Calculated properties

Formula	Case	Method	QTAIM charge of the reacting Ru atom at the transition state [e]	QTAIM charge of the reacting C atom at the transition state [e]	QTAIM charge of the reacting H atom at the transition state [e]
clean Ru(0001) surface	reaction Ru(EtCp)2 → C14H17Ru* + H* (by C-H scission; Ru(EtCp)2 = bis(ethylcyclopentadienyl)ruthenium) at a full inhibitor layer of iodoethane (bound by EtI → C2H4* + I* + ½ H2; 2.5 per nm²), less one molecule per cell,, 1.57 nm² surface unit cell	r2SCAN+rVV10	0.06	-0.29	0.00